DFT results

* AlMe3 adsorbed on bare monoclinic HfO2(001), coverage 0.95 × 10¹⁴ cm⁻², molecular state: RPBE-D3//r2SCAN+rVV10 (remark: not checked against measurements; the surface is metastable, as it has a lower form; at best metastable, as a reacted form is lower in r2SCAN+rVV10) adsorption energy with respect to half a free trimethylaluminium dimer -1.45 eV
* clean Si(001)-(2×1) with a top layer of As, reaction As2(g) → As2* (adsorption of a growth species), cell cross-section 2.36 nm² parallel to the surface: r2SCAN+rVV10 (remark: not checked against measurements; includes a rearrangement of the surface) E_ad (< 0 for a bound adsorbate) -0.52 eV